When neutral Pt on the Se site (Pt$_{\mathrm{Se}}$) (site 7 of 9) in ordered PtSe$_{1.8}$Te$_{0.2}$ (space group No. 1) (30-atom cell) is calculated with r2SCAN+rVV10, the density of states N(E) averaged over approximately E$_{F}$ ± 0.4 eV is 0.193 states/eV per atom.

We ran DFT-r2SCAN on P substituting for Sb (P$_{\mathrm{Sb}}$) (site 2 of 3) in hexagonal Sb$_{2}$Te (space group No. 164) (1 in 24) and found that its density of states N(E) averaged over approximately E$_{F}$ ± 0.4 eV is 0.156 states/eV per atom.

When a neutral vacant Ag site (Va$_{\mathrm{Ag}}$) (14-fold site) in Sc$_{4}$ZrAg$_{3}$ (space group No. 123) (32-atom cell) is calculated with DFT-PBEsol, the density of states N(E) averaged over approximately E$_{F}$ ± 0.4 eV is 1.132 states/eV per atom.

We ran r2SCAN+rVV10+SOC on Ru$_{4}$Pt(10$\bar{1}$0) (space group No. 194) (7.0 Å film) and found that its work function φ is 5.10 eV.

When Sb substituting for Cu (Sb$_{\mathrm{Cu}}$) in 2H delafossite CuAlO$_{2}$ (1 in 8) is calculated with DFT-r2SCAN (remark: doubtful: the moment doesn't fit the electron count, so bands are partly filled on this k-mesh), the net magnetic moment of the simulation cell (spin only) is 0.877 μB and the largest single-site spin moment (m$_{max}$) is 0.157 μB.

When Fe3Ir (space group Pmmn) is calculated with PBEsol+SOC, the density of states N(E) averaged over approximately E$_{F}$ ± 0.2 eV is 1.273 states/eV per atom and the largest single-site spin moment (m$_{max}$) is 0.002 μB.

When Cs$_{2}$SnHg$_{2}$Te$_{4}$ (space group No. 12) is calculated with DFT (LDA), the atomic volume is 35.3 Å3/atom.

When a neutral Se interstitial in Zn5S2SeTe2 (space group I-4m2) (30-atom cell, from the pure elements) is calculated with r2SCAN+D4, the defect formation energy is 1.72 eV.

When CsNaSb (space group No. 139) is calculated with optPBE-vdW (remark: doubtful: it includes the strain energy of another functional's geometry), the heat of formation is -0.45 eV atom⁻¹.

When MgTe$_{2}$(010) (space group No. 58) (17.6 Å film) is calculated with DFT-HSE06, the ionization energy is 5.19 eV.

We ran DFT-HSE06 on Se substituting for As (Se$_{\mathrm{As}}$) (next to 4 In) in In$_{3}$Ga$_{2}$As$_{2}$Sb$_{3}$ (space group No. 5) (1 in 6) and found that its substitutional energy is 0.16 eV.

When HfNb$_{2}$VC$_{4}$ (space group No. 139) is calculated with r2SCAN+D3(BJ)-ATM+SOC, the density of states N(E) averaged over approximately E$_{F}$ ± 0.4 eV is 0.404 states/eV per atom.

We ran DFT-PBEsol on a sheet of VSn$_{2}$Se$_{6}$ (space group No. 162) (2 layers) (remark: doubtful: the cells may differ in a second way, such as a distortion that only some of them made, so their differences needn't come from the stated change) and found that its density of states N(E) averaged over approximately E$_{F}$ ± 0.2 eV is 0.274 states/eV per atom.

When Ba$_{6}$ZnIn$_{3}$Ge$_{4}$ (space group No. 5) is calculated with PET-MAD-S 1.6 (machine-learned potential), the atomic volume is 33.4 Å3/atom.

We ran rev-vdW-DF2 on Pt substituting for Ir (Pt$_{\mathrm{Ir}}$) in A15 Cr$_{3}$Ir (1 in 8) (remark: doubtful: it includes the strain energy of another functional's geometry) and found that its substitutional energy is 0.22 eV.

We ran r2SCAN+rVV10 on Al substituting for In (Al$_{\mathrm{In}}$) (site 1 of 2) in monoclinic InVO$_{4}$ (space group No. 12) (1 in 4) and found that its substitutional energy is -2.91 eV.